DFT results

GGA-PBE run on orthorhombic ordered W0.5Mo0.5(010) slab in Cmmm, No. 65, t_film = 6.7 Å finished: vacuum work function = 4.73 eV
rev-vdW-DF2 run on 1T-TiSe2, atomically thin sheet, 3L finished: avg. NN distance r_NN = 2.553 Å, height difference Δz between the highest and lowest atoms = 15.24 Å, average layer spacing d_avg = 6.066 Å